Formula & Space group & Theory & Result \\
\hline
Zr$_{2}$NiIr$_{3}$Si$_{4}$ & P$\bar{4}$m2, tetragonal & DFT (r2SCAN) & per-atom electron population of the occupied Zr(4d) states 3.0; centre of gravity of the occupied Zr 4d states with respect to the Fermi energy -2.56 eV; per-atom electron population of the occupied Ni(3d) states 8.8; centre of gravity of the occupied Ni 3d states with respect to the Fermi energy -2.59 eV; per-atom electron population of the occupied Ir(5d) states 8.1; centre of gravity of the occupied Ir 5d states with respect to the Fermi energy -3.75 eV \\
Cs2NaErCl6 & Fm-3m & r²SCAN+rVV10 & per-atom electron population of the occupied Cs(5p) states 6.0; centroid of the occupied Cs 5p PDOS (E$_{VBM}$ = 0) -5.79 eV; per-atom electron population of the occupied Er(5d) states 1.7; per-atom electron population of the occupied Cl(3p) states 5.6; centroid of the occupied Cl 3p PDOS (E$_{VBM}$ = 0) -1.02 eV \\
Pb2As3O6Cl & Pnma & r²SCAN+rVV10 & per-atom electron population of the occupied As(4p) states 1.7; centroid of the occupied As 4p PDOS (E$_{VBM}$ = 0) -3.93 eV; per-atom electron population of the occupied O(2p) states 4.9; centroid of the occupied O 2p PDOS (E$_{VBM}$ = 0) -3.33 eV; per-atom electron population of the occupied Cl(3p) states 5.6; centroid of the occupied Cl 3p PDOS (E$_{VBM}$ = 0) -1.59 eV \\
Sr2PdCuP2 & P-6m2 & DFT (r2SCAN) & per-atom electron population of the occupied Pd(4d) states 9.4; centre of gravity of the occupied Pd 4d states with respect to the Fermi energy -3.20 eV; per-atom electron population of the occupied Cu(3d) states 9.8; centre of gravity of the occupied Cu 3d states with respect to the Fermi energy -2.93 eV; per-atom electron population of the occupied P(3p) states 4.5; centre of gravity of the occupied P 3p states with respect to the Fermi energy -2.73 eV \\
KAgCu$_{2}$Cl$_{4}$ & I222, orthorhombic & r²SCAN+rVV10 & per-atom electron population of the occupied K(3p) states 6.0; centroid of the occupied K 3p PDOS (E$_{VBM}$ = 0) -13.55 eV; per-atom electron population of the occupied Ag(4d) states 9.9; centroid of the occupied Ag 4d PDOS (E$_{VBM}$ = 0) -3.01 eV; per-atom electron population of the occupied Cu(3d) states 9.8; centroid of the occupied Cu 3d PDOS (E$_{VBM}$ = 0) -1.43 eV \\
C$_{8}$H$_{8}$Cl$_{2}$CuNO$_{2}$ & P$\bar{1}$, triclinic & r²SCAN+rVV10 & per-atom electron population of the occupied N(2p) states 3.2; centroid of the occupied N 2p PDOS (E$_{VBM}$ = 0) -7.13 eV; per-atom electron population of the occupied H(1s) states 0.6; centroid of the occupied H 1s PDOS (E$_{VBM}$ = 0) -6.80 eV; per-atom electron population of the occupied Cu(3d) states 9.6; centroid of the occupied Cu 3d PDOS (E$_{VBM}$ = 0) -1.48 eV \\
SrLa$_{2}$Ag$_{2}$ & Cmcm, orthorhombic & DFT (r2SCAN) & per-atom electron population of the occupied La(5d) states 2.5; centre of gravity of the occupied La 5d states with respect to the Fermi energy -1.19 eV; per-atom electron population of the occupied La(4f) states 0.1; centre of gravity of the occupied La 4f states with respect to the Fermi energy -1.21 eV; per-atom electron population of the occupied Ag(4d) states 9.8; centre of gravity of the occupied Ag 4d states with respect to the Fermi energy -5.01 eV \\
Rb2VCl4F & P4/mmm & r²SCAN+U+rVV10 & per-atom electron population of the occupied Rb(4p) states 6.0; centroid of the occupied Rb 4p PDOS (E$_{VBM}$ = 0) -9.12 eV; per-atom electron population of the occupied V(3d) states 3.1; centroid of the occupied V 3d PDOS (E$_{VBM}$ = 0) -1.69 eV; per-atom electron population of the occupied Cl(3p) states 5.6; centroid of the occupied Cl 3p PDOS (E$_{VBM}$ = 0) -1.97 eV \\
Na$_{3}$Ba$_{4}$Mg & P4/mmm, tetragonal & DFT (r2SCAN) & per-atom electron population of the occupied Ba(5p) states 6.0; centre of gravity of the occupied Ba 5p states with respect to the Fermi energy -14.85 eV \\
CsIn$_{2}$ZrCl$_{8}$ & P$\bar{1}$, triclinic & r²SCAN+rVV10 & per-atom electron population of the occupied Cs(5p) states 6.0; centre of gravity of the occupied Cs 5p states with respect to the Fermi energy -8.59 eV; per-atom electron population of the occupied In(5s) states 1.4; centre of gravity of the occupied In 5s states with respect to the Fermi energy -4.48 eV; per-atom electron population of the occupied In(5p) states 1.2; per-atom electron population of the occupied Zr(4d) states 2.4 \\
Zr$_{4}$C$_{3}$Sb & P6$_{3}$/mmc, hexagonal & DFT (r2SCAN) & per-atom electron population of the occupied Zr(4d) states 2.9; per-atom electron population of the occupied C(2p) states 3.3; centre of gravity of the occupied C 2p states with respect to the Fermi energy -3.19 eV; per-atom electron population of the occupied Sb(5s) states 1.6; centre of gravity of the occupied Sb 5s states with respect to the Fermi energy -10.12 eV; per-atom electron population of the occupied Sb(5p) states 3.5 \\
Rb$_{3}$K$_{3}$Te$_{4}$S$_{2}$ & P$\bar{6}$2m, hexagonal & r²SCAN+rVV10 & per-atom electron population of the occupied Rb(4p) states 6.0; centroid of the occupied Rb 4p PDOS (E$_{VBM}$ = 0) -10.95 eV; per-atom electron population of the occupied K(3p) states 6.0; centroid of the occupied K 3p PDOS (E$_{VBM}$ = 0) -14.22 eV; per-atom electron population of the occupied Te(5s) states 1.8; centroid of the occupied Te 5s PDOS (E$_{VBM}$ = 0) -10.22 eV \\
KIn2F7 & Immm & DFT (r2SCAN) & per-atom electron population of the occupied K(3p) states 6.0; centroid of the occupied K 3p PDOS (E$_{VBM}$ = 0) -9.34 eV; per-atom electron population of the occupied In(5s) states 0.4; centroid of the occupied In 5s PDOS (E$_{VBM}$ = 0) -4.40 eV; per-atom electron population of the occupied In(5p) states 0.5; centroid of the occupied In 5p PDOS (E$_{VBM}$ = 0) -2.68 eV \\
Ti$_{5}$Mo$_{4}$Zn & P4/mmm, tetragonal & DFT (r2SCAN) & per-atom electron population of the occupied Ti(3d) states 2.9; centre of gravity of the occupied Ti 3d states with respect to the Fermi energy -1.45 eV; per-atom electron population of the occupied Mo(4d) states 5.5; centre of gravity of the occupied Mo 4d states with respect to the Fermi energy -1.72 eV; per-atom electron population of the occupied Zn(3d) states 9.9; centre of gravity of the occupied Zn 3d states with respect to the Fermi energy -7.20 eV \\
C$_{12}$H$_{15}$NO$_{2}$ & P2$_{1}$, monoclinic & r²SCAN+rVV10 & per-atom electron population of the occupied N(2p) states 3.2; centroid of the occupied N 2p PDOS (E$_{VBM}$ = 0) -4.43 eV \\
V$_{2}$Pd$_{9}$Sb & P4/mmm, tetragonal & DFT (r2SCAN) & per-atom electron population of the occupied V(3d) states 3.6; centre of gravity of the occupied V 3d states with respect to the Fermi energy -1.88 eV; per-atom electron population of the occupied Pd(4d) states 9.3; centre of gravity of the occupied Pd 4d states with respect to the Fermi energy -3.10 eV; per-atom electron population of the occupied Sb(5s) states 1.6; centre of gravity of the occupied Sb 5s states with respect to the Fermi energy -10.00 eV \\
Ba$_{3}$Bi$_{4}$O & P2$_{1}$/c, monoclinic & r²SCAN+rVV10 & per-atom electron population of the occupied Ba(5p) states 5.9; centroid of the occupied Ba 5p PDOS (E$_{VBM}$ = 0) -13.24 eV; per-atom electron population of the occupied Bi(6s) states 1.9; centroid of the occupied Bi 6s PDOS (E$_{VBM}$ = 0) -10.40 eV; per-atom electron population of the occupied Bi(6p) states 3.7; centroid of the occupied Bi 6p PDOS (E$_{VBM}$ = 0) -1.88 eV \\
C13H20ClN3O2 & P-1 & r²SCAN+rVV10 & per-atom electron population of the occupied N(2p) states 3.8; centroid of the occupied N 2p PDOS (E$_{VBM}$ = 0) -5.74 eV; per-atom electron population of the occupied Cl(3p) states 5.7; centroid of the occupied Cl 3p PDOS (E$_{VBM}$ = 0) -0.74 eV \\
shandite-type Rh$_{3}$Pb$_{2}$S$_{2}$ & - & DFT (r2SCAN) & per-atom electron population of the occupied Rh(4d) states 8.2; centre of gravity of the occupied Rh 4d states with respect to the Fermi energy -2.77 eV; per-atom electron population of the occupied Pb(6s) states 1.7; centre of gravity of the occupied Pb 6s states with respect to the Fermi energy -8.82 eV; per-atom electron population of the occupied Pb(6p) states 2.1; centre of gravity of the occupied Pb 6p states with respect to the Fermi energy -3.70 eV \\
Ca$_{2}$Rh$_{2}$Sn & P4/mbm, tetragonal & DFT (r2SCAN) & per-atom electron population of the occupied Rh(4d) states 8.7; centre of gravity of the occupied Rh 4d states with respect to the Fermi energy -2.44 eV; per-atom electron population of the occupied Sn(5s) states 1.5; centre of gravity of the occupied Sn 5s states with respect to the Fermi energy -8.20 eV; per-atom electron population of the occupied Sn(5p) states 3.2; centre of gravity of the occupied Sn 5p states with respect to the Fermi energy -3.12 eV \\
RbCeTiSe$_{4}$ & P2$_{1}$/m, monoclinic & r²SCAN+rVV10 & per-atom electron population of the occupied Rb(4p) states 6.0; centroid of the occupied Rb 4p PDOS (E$_{VBM}$ = 0) -11.03 eV; per-atom electron population of the occupied Ce(5d) states 1.7; per-atom electron population of the occupied Ce(4f) states 1.2; centroid of the occupied Ce 4f PDOS (E$_{VBM}$ = 0) -0.19 eV; per-atom electron population of the occupied Ti(3d) states 2.7 \\
Ba$_{3}$ScPu$_{2}$O$_{9}$ & P3m1, trigonal & r²SCAN+U & per-atom electron population of the occupied Pu(5f) states 4.7; centroid of the occupied Pu 5f PDOS (E$_{VBM}$ = 0) -1.73 eV; per-atom electron population of the occupied O(2p) states 4.9; centroid of the occupied O 2p PDOS (E$_{VBM}$ = 0) -2.74 eV \\
Ba$_{2}$SrGe$_{12}$O$_{27}$ & C2, monoclinic & DFT (r2SCAN) & per-atom electron population of the occupied O(2p) states 5.0; centroid of the occupied O 2p PDOS (E$_{VBM}$ = 0) -2.18 eV \\
Cu$_{3}$Au$_{3}$Ga & P6$_{3}$/m, hexagonal & DFT (r2SCAN) & per-atom electron population of the occupied Cu(3d) states 9.8; centre of gravity of the occupied Cu 3d states with respect to the Fermi energy -2.86 eV; per-atom electron population of the occupied Au(5d) states 9.7; centre of gravity of the occupied Au 5d states with respect to the Fermi energy -4.91 eV; per-atom electron population of the occupied Ga(4s) states 1.4; centre of gravity of the occupied Ga 4s states with respect to the Fermi energy -7.10 eV \\
Y$_{4}$C$_{3}$ & I$\bar{4}$3d, cubic & DFT (r2SCAN) & per-atom electron population of the occupied Y(4d) states 1.9; per-atom electron population of the occupied C(2p) states 3.4; centroid of the occupied C 2p PDOS (E$_{VBM}$ = 0) -1.55 eV \\
NdAgP$_{4}$O$_{12}$ & P2$_{1}$/c, monoclinic & DFT (r2SCAN) & per-atom electron population of the occupied O(2p) states 4.9; centroid of the occupied O 2p PDOS (E$_{VBM}$ = 0) -3.83 eV \\
Zr$_{2}$Rh$_{2}$Cu$_{2}$InAl & P$\bar{4}$m2, tetragonal & DFT (r2SCAN) & per-atom electron population of the occupied In(5s) states 1.1; centre of gravity of the occupied In 5s states with respect to the Fermi energy -6.52 eV; per-atom electron population of the occupied In(5p) states 2.5; centre of gravity of the occupied In 5p states with respect to the Fermi energy -3.02 eV; per-atom electron population of the occupied Al(3p) states 2.5; centre of gravity of the occupied Al 3p states with respect to the Fermi energy -3.12 eV \\
C$_{16}$H$_{11}$CdIN$_{2}$O & P$\bar{1}$, triclinic & r²SCAN+rVV10 & per-atom electron population of the occupied C(2p) states 2.7; centroid of the occupied C 2p PDOS (E$_{VBM}$ = 0) -5.53 eV; per-atom electron population of the occupied O(2p) states 4.9; centroid of the occupied O 2p PDOS (E$_{VBM}$ = 0) -4.05 eV; per-atom electron population of the occupied I(5p) states 5.6; centroid of the occupied I 5p PDOS (E$_{VBM}$ = 0) -1.30 eV \\
LiBi$_{2}$Cl$_{7}$ & P$\bar{1}$, triclinic & r²SCAN+rVV10 & per-atom electron population of the occupied Bi(6s) states 2.0; centroid of the occupied Bi 6s PDOS (E$_{VBM}$ = 0) -8.84 eV; per-atom electron population of the occupied Bi(6p) states 1.8; per-atom electron population of the occupied Cl(3p) states 5.5; centroid of the occupied Cl 3p PDOS (E$_{VBM}$ = 0) -1.63 eV \\
C$_{9}$H$_{9}$ClCuN$_{5}$ & P$\bar{1}$, triclinic & r²SCAN+rVV10 & per-atom electron population of the occupied Cu(3d) states 9.6; centroid of the occupied Cu 3d PDOS (E$_{VBM}$ = 0) -0.90 eV; per-atom electron population of the occupied C(2p) states 2.8; centroid of the occupied C 2p PDOS (E$_{VBM}$ = 0) -5.40 eV; per-atom electron population of the occupied N(2p) states 3.1; centroid of the occupied N 2p PDOS (E$_{VBM}$ = 0) -4.76 eV \\
Ca$_{2}$Ag$_{6}$P$_{5}$ & I4/mmm, tetragonal & DFT (r2SCAN) & per-atom electron population of the occupied Ag(4d) states 9.8; centre of gravity of the occupied Ag 4d states with respect to the Fermi energy -5.26 eV; per-atom electron population of the occupied P(3p) states 4.2; centre of gravity of the occupied P 3p states with respect to the Fermi energy -4.07 eV \\
C16H14Cu2I2S2 & P-1 & r²SCAN+rVV10 & per-atom electron population of the occupied Cu(3d) states 9.8; centroid of the occupied Cu 3d PDOS (E$_{VBM}$ = 0) -1.35 eV; per-atom electron population of the occupied C(2p) states 3.1; per-atom electron population of the occupied H(1s) states 0.7; centroid of the occupied H 1s PDOS (E$_{VBM}$ = 0) -6.68 eV; per-atom electron population of the occupied S(3p) states 4.0 \\